Q: What does PBE give for a neutral Sb vacancy (site 1 of 2) in GeSb2SeTe3 (R3m) (28-atom cell)?
A: The theoretical gap between filled and empty levels is 0.000 eV.

Q: What does PBE give for SnSi₂Ge₃ (Cm)?
A: The theoretical gap between filled and empty levels is 0.106 eV.